crystal & symmetry & case & method & ²⁷Al quadrupolar coupling constant [MHz] & spin density integrated over the atom's Voronoi cell [electrons] \\
\hline
wurtzite AlN & P63mc & O on N's site next to a vacancy of Al, charge -1, spin 1/2, about C1 symmetry, nucleus: Al with 4 N at 1.86 to 1.89 Å, 1.86 Å from the atom with the most spin & DD-PBE0 on HSE06 geometries & 2.79 & 0.001 \\
alpha-aluminium oxide & - & nitrogen–nitrogen defect pair (N_O–N_O), charge -1, spin 1/2, about C1 symmetry, nucleus: Al with 5 O at 1.87 to 1.98 Å and 1 N at 1.99 Å, 4.58 Å from the atom with the most spin & DD-PBE0 on HSE06 geometries & -2.92 & 0.025 \\